DFT results

Within r²SCAN with HSE06 band edges, the V_Nb defect in α-niobium(IV) oxide (at (0.13, 0.38, 0.22), Wyckoff 16f, defect E_form minimized over allowed chemical potentials) (remark: further charges may be stable; The perfect crystal gains by a distortion that a defect or a carrier set off in another calculation, so it is probably unstable at 0 K, and these numbers are for the undistorted form) is found to have a formation energy with Fermi level in mid gap of 0.72 eV.
The Sn_Bi defect in sillenite TiBi12O20 (growth conditions most conducive to defect formation) was studied in r²SCAN with HSE06 band edges, where its formation energy with Fermi level in mid gap equals 1.11 eV.
Within r²SCAN with HSE06 band edges, interstitial H in BaLa2In2O7 (P42/mnm) (in the growth that favours it most) is found to have a formation energy with Fermi level in mid gap of 0.45 eV.
Within r²SCAN with HSE06 band edges, the O_i defect in tetragonal perovskite barium titanium oxide (growth conditions most conducive to defect formation) (remark: By its imaginary polar vibration the perfect crystal would distort at 0 K, and these numbers are for the undistorted form) is found to have a formation energy with Fermi level in mid gap of 2.87 eV.
Within r²SCAN with HSE06 band edges, the H_i defect in double perovskite InBa2SbO6 (growth conditions most conducive to defect formation) is found to have a formation energy with Fermi level in mid gap of -0.12 eV.
Within r²SCAN with HSE06 band edges, the Zr_i defect in ferroelectric orthorhombic zirconium oxide (growth conditions most conducive to defect formation) (remark: further charges may be stable) is found to have a formation energy with Fermi level in mid gap of 1.52 eV.
The Si_V defect in VK3O3S (P2_1/m) (growth conditions most conducive to defect formation) was studied in r²SCAN with HSE06 band edges, where its formation energy with Fermi level in mid gap equals 0.94 eV.
The Al_Sn defect in KSnO5P (Pna2_1) (Wyck. 4a, frac. coords. 0.25 0.75 0.8, most defect-favoring growth limit) was studied in r²SCAN with HSE06 band edges, where its formation energy with Fermi level in mid gap equals 0.85 eV.
The W_Nb defect in Nb3Sc11O24 (P1) (Wyck. 1a, frac. coords. 0.61 0.08 0.78, most defect-favoring growth limit) was studied in r²SCAN with HSE06 band edges (remark: further charges may be stable), where its formation energy with Fermi level in mid gap equals -1.05 eV.
Within r²SCAN with HSE06 band edges, Nb on Mo's site in Al2Mo3O12 (Pbcn) (site 8d at 0.15 0.1 0.38, in the growth that favours it most) is found to have a formation energy with Fermi level in mid gap of 1.64 eV.
Within r²SCAN with HSE06 band edges, interstitial Cu in witherite (BaCO3) (Pnma) (in the growth that favours it most) (remark: further charges may be stable) is found to have a formation energy with Fermi level in mid gap of 2.41 eV.
The Ba_i defect in Y2Ba3O6 (I4/mmm) (growth conditions most conducive to defect formation) was studied in r²SCAN with HSE06 band edges (remark: further charges may be stable), where its formation energy with Fermi level in mid gap equals -1.17 eV.